## ScSe (P6_3/mmc)
r2SCAN meta-GGA results
B0: 87 GPa

## MgPd9TlPb (I4mm)
r2SCAN meta-GGA results
B0: 145 GPa

## Na3AlAs2 (Ibam)
r2SCAN+rVV10 results
B0: 26 GPa

## AlCr3O6 (R3)
r2SCAN+U results
B0: 238 GPa

## Li5Fe2Al3O10 (C2/m)
r2SCAN+U results
B0: 145 GPa

## ScMgRuAu (F-43m)
r2SCAN meta-GGA results
B0: 127 GPa

## KLi4Eu2P4 (Immm)
r2SCAN meta-GGA results
B0: 40 GPa

## RbBe2CN3 (C2/c)
r2SCAN+rVV10 results
B0: 76 GPa